First-principles data

We ran ωB97M-V//r2SCAN+rVV10 on the reaction O-H* + Ru(dmbd)(CO)3 → O-Ru(CO)3(dmbd·H)* (Ru(dmbd)(CO)3 = tricarbonyl(2,3-dimethylbutadiene)ruthenium) at a full inhibitor layer of acetic acid (bound by AcOH + OH* → C2H3O2* + H2O; 3.4 per nm²) on amorphous SiO2 with 4.1 OH per nm² (1.45 nm² cell) (remark: not checked against measurements; one patch of a glass that a learned potential made; the slab has a lower form) and found that its transition-state level, with the zero of energy at the separated reactants is 2.00 eV, its reaction barrier from the adsorbed state is 2.84 eV and its E(adsorbed products) − E(separated reactants) is 0.21 eV. We ran r2SCAN ΔSCF on r2SCAN+rVV10 geometries on a C atom (bonded to H and 2 C; one of 3 alike) of intact adsorbed Pt(MeCp)Me3 on pristine TiN(100) (coverage 0.86 per nm²) (remark: not checked against measurements; partly dissociated, with a bond stretched by over 18%) and found that its core-level C 1s binding-energy shift (relative to C bonded to H, 2 C and Pt in gaseous Pt(MeCp)Me3, 1.43, 1.43 and 2.33 Å from its heavy neighbours, after adding the adsorbate-free surface's work function) is -2.75 eV, its initial-state part of the C 1s shift (relative to C bonded to H, 2 C and Pt in gaseous Pt(MeCp)Me3, 1.43, 1.43 and 2.33 Å from its heavy neighbours, after adding the adsorbate-free surface's work function) is -1.10 eV and its final-state (screening) part of the C 1s shift (relative to C bonded to H, 2 C and Pt in gaseous Pt(MeCp)Me3, 1.43, 1.43 and 2.33 Å from its heavy neighbours, after adding the adsorbate-free surface's work function) is -1.65 eV. When the gas-phase protolysis CoCp2 + CH3OH → Co(CH3O)Cp + CpH is calculated with ωB97X-D3(BJ), the Co–C interatomic distance for the bond that reacts in the first reactant is 2.08 Å, the first-reactant Mayer bond order for the Co–C bond that undergoes reaction is 2.18, the net charge on the Co atom in reactant 1 by Hirshfeld partitioning is 0.12 e, the length of the hydrogen–oxygen bond that reacts in the second reactant is 0.96 Å and the H–O Mayer bond order in the second reactant (reacting bond) is 0.98. When an O atom (bonded to 1 In and 2 Ga at 1.84 to 2.24 Å) in amorphous oxide with a metal composition of In:Ga:Zn = 1:2:1 (defect-free, quenched sample 3) is calculated with HSE06 on r2SCAN geometries (remark: such values missed their lab check; a learned potential made the glass), the oxygen-17 quadrupolar coupling C_Q is 5.77 MHz. We ran scalar-relativistic CCSD(T) on a free pair of neutral scandium and gallium atoms (lowest electronic state found, relative to the separate atoms) (remark: not checked against measurements) and found that its V(r = 0.5 Å) is 1166.9 eV, its V(r = 0.6 Å) is 623.1 eV, its V(r = 0.7 Å) is 363.7 eV, its V(r = 0.8 Å) is 228.0 eV, its V(r = 0.9 Å) is 148.6 eV and its V(r = 1 Å) is 98.26 eV. When a Zn atom (bonded to 4 O; 3.06 Å from the defect) at an O vacancy holding one H (charge +1; as H on metal; the missing O was bonded to 1 Ga and 2 Zn; nearest metals Ga at 1.7 Å, Zn at 1.8 Å, Zn at 2.4 Å, Zn at 3.3 Å and Zn at 3.4 Å) in reduced-density amorphous InGaZnO4 (ρ = 5.53 g cm⁻³) is calculated with r2SCAN (remark: such values missed their lab check; a learned potential made the glass), the ⁶⁷Zn C_Q is 18.0 MHz and the electric field gradient asymmetry parameter is 0.68. When a Ga atom (with a share of the trapped electrons; neighbours O at 1.87, 1.91 and 1.96 Å; nearest metal In at 2.73 Å; 4.15 Å from the defect) at interstitial H (charge -1; as a hydroxyl; nearest metals Ga at 2.4 Å, Zn at 2.6 Å, In at 2.7 Å, In at 2.7 Å and Zn at 3.0 Å) in amorphous In-Ga-Zn oxide (In:Ga:Zn = 1:3:6) is calculated with r2SCAN (remark: a learned potential made the glass; metals trap two of the electrons, and in HSE06 such forms are almost never as stable as charge +1), the increase in s-electron count within the atomic sphere relative to the same atom without the defect is 0.10. We ran harmonic transition-state theory on RPBE//rev-vdW-DF2 on the reaction CH3C(CH)O* + O* → CH3C(C)O* + OH* on Mo(110) and found that its log10 of the forward rate constant in site⁻¹ s⁻¹ at 200 °C and unit coverages is 0.3, its log10 of the forward rate constant in site⁻¹ s⁻¹ at 300 °C and unit coverages is 2.5, its log10 of the forward rate constant in site⁻¹ s⁻¹ at 400 °C and unit coverages is 4.1 and its log10 of the backward rate constant in site⁻¹ s⁻¹ at 300 °C and unit coverages is 9.4. When N bound to the Al vacancy in cubic RhAl (Pm-3m) is calculated with RPBE on rescaled r2SCAN geometries (remark: not checked against measurements), the log10 of the vacancy concentration per host atom required to trap 50% of the N at 100 °C is -2.7, the log10 of the vacancy concentration per host atom required to trap 50% of the N at 400 °C is -1.8 and the log10 of the vacancy concentration per host atom required to trap 50% of the N at 800 °C is -1.4. We ran PBEsol + Boltzmann transport with electron-phonon scattering on cubic Na2CdPb (F-43m) (remark: the same calculation in r2SCAN missed its lab check) and found that its phonon contribution to the electrical resistivity at 295 K is 26.2 μΩ cm and its carrier mean free path of the electrons at 295 K, as the ρλ product over the electron-phonon resistivity is 15.0 nm. We ran rev-vdW-DF2 on C40 TaSi2 and found that its nearest-neighbour Si-Si distance is 2.564 Å, its d_min(Si-Ta) is 2.613 Å and its nearest-neighbour Ta-Ta distance is 3.252 Å. We ran HSE06 on gold at a substitutional site (AuSi) in Si (in its lowest form at each charge) (remark: the spin is unsure) and found that its defect relaxation volume in charge state -1 at E_F = E_VBM is 2.1 Å3, its relaxation volume ΔV_rel of the -1 charge state, Fermi energy at the conduction band edge is 4.9 Å3, its min. slope of formation energy vs. (001) biaxial tensile strain across orientational variants of the defect, q = -1, E_F = VBM is -177 meV/%, its (dE_f/dε_∥)_max over orientations, (001) biaxial strain, tension positive, q = -1, E_F = E_VBM is 64 meV/%, its strain derivative of the defect formation energy for uniaxial stress along [110] (tensile strain positive), charge state -1, E_F at the VBM, minimum over defect orientations is -83 meV/% and its max. dE_f/dε over orientations (uniaxial stress ∥ [110], tensile ε > 0, q = -1, E_F = E_VBM) is 30 meV/%. When an antiparallel bilayer of MoSe2 on WSe2 in AbA BaB stacking (sites lettered from the bottom, anions in capitals, strained to a common lattice) is calculated with rev-vdW-DF2 (remark: not checked against measurements), the computed band gap is 1.21 eV. When the surface reaction NO(ads) → N(ads) + O(ads) on Al-terminated RuAl(100) is calculated with r2SCAN+rVV10//rev-vdW-DF2 (remark: the same calculation in rev-vdW-DF2 missed its lab check), the transition-state energy relative to the adsorbed reactant is 0.05 eV. We ran r2SCAN molecular dynamics on one impact of a neutral 25 eV Ar atom on two-dimensional MoS2 monolayer (incident along the normal, aimed at a point 0.1 Å from the middle of the widest gap between the top atoms, on a line that passes 1.73 Å from S at the top and 1.87 Å from S at the top, slab at 0 K) (remark: not checked against measurements; one trajectory, not a mean) and found that its kinetic energy of the reflected argon atom is 5.10 eV, its retained energy fraction of reflected Ar is 20.4 %, its θ_f (scattered Ar, from normal) is 22 ° and its deflection angle of the reflected Ar from its incoming direction is 158 °. We ran HSE06-D3(BJ) on r2SCAN+rVV10 geometries on a bilayer of MoSSe (Se-Mo-S from the bottom) on MoSe2 sliding from AbA BaB to AbA CbC stacking (sites lettered from the bottom, anions in capitals, strained to a common lattice) (remark: not checked against measurements) and found that its change in the electrostatic potential rise from the vacuum below to the vacuum above is 5.8 mV and its 2D ferroelectric polarization (half the magnitude of the out-of-plane dipole change per area on switching) is 0.026 pC/m.